Simulation summary

| crystal | space group | case | theory | remark | result |
|---|---|---|---|---|---|
| tetragonal lutetium pyrosilicate (Lu<sub>2</sub>Si<sub>2</sub>O<sub>7</sub>) | P4<sub>3</sub>2<sub>1</sub>2 | (1 0 0) facet, outermost layer O (out of LuSiO<sub>2</sub>), subsurface a half-occupied layer of O, a half-occupied layer of O and LuSiO | r²SCAN | - | surface relaxation Δz of the outer O atoms (relative to the slab center, outward positive) 0.02 Å |
| sulvanite (VCu<sub>3</sub>S<sub>4</sub>) | - | (1 0 0) facet, outermost layer a half-occupied layer of Cu, subsurface 2 S, from the bulk band edges | r²SCAN | - | CBM depth below vacuum 3.34 eV |
| columbite-type magnesium metavanadate | - | N<sub>O</sub>, position 8d, fractional coordinates 0.25, 0.36, 0.4, growth limit with the lowest E<sub>form</sub> for this defect | r²SCAN with HSE06 band edges | further charges may be stable | energy of defect formation with the Fermi level at the gap centre 4.01 eV |
| cubic cadmium sulphide | F-43m | N<sub>S</sub> | r²SCAN with HSE06 band edges | - | no. of unpaired electrons for defect charge +3 2; no. of unpaired electrons for defect charge +2 1; no. of unpaired electrons for defect charge +1 0.00; no. of unpaired electrons for defect charge 0 1; no. of unpaired electrons for defect charge -1 0.00 |
| tetragonal LaY<sub>4</sub>In<sub>5</sub> intermetallic | P4/mmm | (0 0 1) facet, outermost layer a half-occupied layer of La, subsurface In | r²SCAN | - | surface relaxation Δz of the outer La atoms (relative to the slab center, outward positive) -0.36 Å |
| rhombohedral calcium yttrium zirconium oxide (CaY<sub>2</sub>ZrO<sub>6</sub>) | R3 | Al<sub>Zr</sub> | r²SCAN with HSE06 band edges | further charges may be stable | emission FWHM at 300 K for electron capture in charge state 0 0.70 eV |
| scheelite-type LuVO4 | I41/a | neutral V vacancy, V-rich | r²SCAN | - | formation energy of the unrelaxed defect 16.75 eV; change in total magnetic moment 1 Bohr magnetons |
| tetragonal GaSr<sub>2</sub>BaO<sub>4</sub>F | I4/mcm | - | r²SCAN with HSE06 band edges | - | p-type limit of E<sub>F</sub> − E<sub>V</sub> 0.75 eV; n-type Fermi-level limit below the conduction band edge 1.96 eV |
| tetragonal gadolinium gold silicide (GdAu<sub>2</sub>Si<sub>2</sub>) | I4/mmm | (1 0 1) facet, outermost layer Gd, subsurface Au | r²SCAN | - | WF 2.74 eV |
| monoclinic NiPSe<sub>4</sub> | C2/m | - | r²SCAN+rVV10 | - | net magnetisation M of the isolated layer 0.51 μB per formula unit; out-of-plane distance between a layer's outermost nuclei 2.84 Å; interlayer distance in the bulk crystal 5.98 Å; closest atomic contact between neighboring layers 3.67 Å |
| C16H6O8Pb2 | C2/m | H vacancy, site 8j at 0.09 0.38 0.72 | HSE | - | charge-state transition level (+/0) referenced to the VBM 1.88 eV; charge-state transition level (+/0) under the CBM 1.37 eV; charge-state transition level (0/−) referenced to the VBM 2.55 eV; charge-state transition level (0/−) under the CBM 0.70 eV |
| monoclinic silver cadmium indium selenide (AgCdInSe<sub>3</sub>) | Cm | V<sub>Ag</sub>, growth conditions giving the lowest defect formation energy | r²SCAN+rVV10 with HSE06 band edges | further charges may be stable | formation energy at the VBM for charge state -1 0.83 eV |
| orthorhombic copper zinc silicon sulfide (Cu<sub>2</sub>ZnSiS<sub>4</sub>) | Pmn2<sub>1</sub> | F<sub>S</sub>, 2a position with (x, y, z) = (0, 0.36, 0.87) | HSE | - | charge-state transition level (+/−) referenced to the VBM 1.84 eV; charge-state transition level (+/−) under the CBM 0.83 eV |
| MgCdTeSe | R3m | interstitial H, in the growth that favours it most | r²SCAN+rVV10 with HSE06 band edges | - | formation energy at the VBM for charge state +1 1.22 eV; formation energy at the VBM for charge state -1 2.80 eV |
| cubic ordered BaZr<sub>0.5</sub>Ti<sub>0.5</sub>O<sub>3</sub> | Fm-3m | O vacancy diffusion, ion charge: -2, path: the easiest | HSE06 on a learned potential's paths | - | migration barrier 0.66 eV |
| orthorhombic HgAg<sub>2</sub>SiS<sub>4</sub> | Pmn2<sub>1</sub> | Al<sub>Si</sub> | HSE | - | charge-state transition level (+/0) referenced to the VBM 0.07 eV; charge-state transition level (+/0) under the CBM 1.58 eV; charge-state transition level (0/−) referenced to the VBM 0.07 eV; charge-state transition level (0/−) under the CBM 1.58 eV |
| monoclinic lanthanum zirconate (La<sub>2</sub>Zr<sub>2</sub>O<sub>7</sub>) | C2/m | V<sub>O</sub>, Wyck. 2c, x/a = 0, y/b = 0, z/c = 0.5 | HSE | - | charge-state transition level (2+/+) referenced to the VBM 3.46 eV; charge-state transition level (2+/+) under the CBM 2.18 eV; charge-state transition level (+/0) referenced to the VBM 4.15 eV; charge-state transition level (+/0) under the CBM 1.49 eV; charge-state transition level (0/−) referenced to the VBM 5.28 eV; charge-state transition level (0/−) under the CBM 0.36 eV |
| ErRh2Si2 | I4/mmm | (103) surface, ending in Rh over Si | r²SCAN | - | mean in-plane tensile surface stress 0.2 N/m |
| orthorhombic CuBSe<sub>2</sub> | Pna2<sub>1</sub> | Br<sub>Se</sub>, 4a position with (x, y, z) = (0.06, 0.6, 0.66) | HSE | - | charge-state transition level (+/0) referenced to the VBM 1.38 eV; charge-state transition level (+/0) under the CBM 1.22 eV; charge-state transition level (0/−) referenced to the VBM 2.02 eV; charge-state transition level (0/−) under the CBM 0.58 eV |
| orthorhombic ordered Mg<sub>0.5</sub>Zn<sub>0.5</sub>Se | Pmn2<sub>1</sub> | V<sub>Zn</sub> | HSE | further charges may be stable | charge-state transition level (2+/0) referenced to the VBM 0.73 eV; charge-state transition level (2+/0) under the CBM 2.27 eV; charge-state transition level (0/−) referenced to the VBM 0.97 eV; charge-state transition level (0/−) under the CBM 2.04 eV; charge-state transition level (−/2−) referenced to the VBM 1.12 eV; charge-state transition level (−/2−) under the CBM 1.89 eV |
| (0 1 -1)-oriented triclinic C<sub>8</sub>H<sub>11</sub>NO<sub>7</sub> surface | P-1 | outermost layer H, subsurface O, a half-occupied layer of H, a half-occupied layer of H, H, NHO, H<sub>2</sub>O and H<sub>3</sub>O, from the bulk band edges | HSE | - | CBM depth below vacuum 2.57 eV |
| (0 0 1)-oriented tetragonal Ag<sub>5</sub>PO<sub>4</sub>Te surface | P4/nmm | outermost layer Te, subsurface 4 Ag, from the bulk band edges | r²SCAN | - | CBM depth below vacuum 4.41 eV |
| (1 0 0)-oriented cubic Laves phase Fe<sub>2</sub>Zr surface | - | outermost layer a half-occupied layer of Zr, subsurface 2 Fe | r²SCAN | - | WF 3.69 eV |
| AgCuGa2O4 | P-6m2 | neutral Ag vacancy, Ag-rich | r²SCAN | - | formation energy of the unrelaxed defect 0.46 eV |
| (1 0 1)-oriented tetragonal MnBaSbF surface | P4/nmm | outermost layer Sb, subsurface MnF | r²SCAN+rVV10 | - | surface formation energy 0.81 J m⁻² |
| monoclinic vanadium oxide (VO<sub>3</sub>) | C2/m | (0 0 1) facet, outermost layer O, subsurface O, from the bulk band edges | HSE | - | CBM depth below vacuum 6.58 eV |
| Sr(Gd<sub>x</sub>Y<sub>1−x</sub>)<sub>2</sub>O<sub>4</sub> (x = 0.875) | Pnma | random solid solution | r²SCAN | - | mean abs. μ<sub>spin</sub> in Gd spheres 6.84 Bohr magnetons |
| (1 0 0)-oriented monoclinic Se<sub>2</sub>S surface | C2 | outermost layer Se, subsurface S | r²SCAN+rVV10 | - | mean in-plane tensile surface stress 0.3 N/m |
| tetragonal ordered Mg<sub>0.5</sub>Cd<sub>0.5</sub>GeP<sub>2</sub> | I-4 | V<sub>Cd</sub><sup>0</sup>, Cd-rich | r²SCAN | - | formation energy of the unrelaxed defect 3.73 eV |
| wurtzite beryllia | - | F<sub>O</sub>-V<sub>O</sub> pair | HSE | - | charge-state transition level (3+/+) referenced to the VBM 3.47 eV; charge-state transition level (3+/+) under the CBM 6.11 eV; charge-state transition level (+/0) referenced to the VBM 7.11 eV; charge-state transition level (+/0) under the CBM 2.46 eV; charge-state transition level (0/−) referenced to the VBM 7.33 eV; charge-state transition level (0/−) under the CBM 2.25 eV |
| bulk 2H-molybdenum disulphide | - | interstitial Co (Co<sub>i</sub>) diffusion, q = +1, unpaired electrons: 2 | HSE | this method missed its lab check | migration barrier in the (0 0 1) plane 0.37 eV |
| orthorhombic Er<sub>2</sub>Ni<sub>2</sub>In intermetallic | Cmmm | (1 1 0) facet, outermost layer Er, subsurface Ni | r²SCAN | - | surface formation energy 1.54 J m⁻² |